DFT results

| Crystal | Symmetry | System | experiment | Theory | Remark | Energy of formation [eV per atom] |
|---|---|---|---|---|---|---|
| MnGaSn | I4/mmm | spins ferromagnetic | - | optB86b-vdW | doubtful: it includes the strain energy of another functional's geometry | -0.05 |
| MgMo₅Se₈ | F4̄3m | - | - | PET-OMat-S (machine-learned potential) | - | -0.29 |
| GeGa4Se7 | P-3m1 | - | - | AM05 | doubtful: it includes the strain energy of another functional's geometry | -0.41 |
| PtPdTe3Se | P3m1 | - | - | vdW-DF3-opt2 | - | -0.32 |
| Au2NiIn | I4/mmm | - | - | MS1 | - | -0.08 |
| Sc₄PtNi₂Sn | R3̄m | - | - | PBEsol | - | -0.71 |
| In₇NAs₆ | R3m | - | - | GAM | doubtful: it includes the strain energy of another functional's geometry | 0.08 |
| NiAg₂Cu₄ | R3m | - | - | r2SCAN | - | 0.14 |
| Ta2ReS3Se3 | Cm | - | - | PBEsol | doubtful: it includes the strain energy of another functional's geometry | -0.89 |
| BaLuCuFeO₅ | P4mm | - | - | rSCAN | not the ground state; doubtful: it includes the strain energy of another functional's geometry | -2.42 |
| C₆H₇NS₃ | P2₁/m | - | - | r2SCAN | doubtful: it includes the strain energy of another functional's geometry | -0.03 |
| MgMnCo₂ | R3̄m | - | - | r2SCAN | doubtful | 0.11 |
| Cr7Ge | Pm-3 | - | - | PBEsol | - | -0.01 |
| MgHfPtZn | P4̄2m | - | - | PBEsol | - | -0.60 |
| TiVO₃ | R3c | - | - | PBEsol | - | -2.68 |
| TiWCo₃ | Cc | - | - | PET-OMat-S (machine-learned potential) | - | -0.11 |
| Ti₆Ga₂O | Fm3̄m | - | - | PBEsol | - | -0.95 |
| Li₃ScBi₂ | P3̄m1 | - | - | HSE06 | doubtful: it includes the strain energy of another functional's geometry | -0.71 |
| dicesium uranyl tetrachloride | C2/m | - | - | r2SCAN | - | -2.56 |
| Cu₄In₃Sn₂Sb | P3m1 | - | - | r2SCAN | - | 0.01 |
| RbK₂P | P4/mmm | ordering with P4/mmm symmetry, 67% of pairs unlike | - | r2SCAN+SOC | doubtful: it includes the strain energy of another functional's geometry | -0.07 |
| RbKLiP | P6₃mc | - | - | LDA | doubtful: it relaxed to a cell whose proportions differ from the given one's by over 8% | -0.43 |
| CaTiP₂O₈ | C2/m | - | - | MACE-MPA-0 (machine-learned potential) | - | -2.87 |
| CsCl-type LaSb | Pm-3m | - | LaSb (NaCl type, Fm-3m): formation enthalpy = -70.8 kcal/mol | MS0 | - | -1.06 |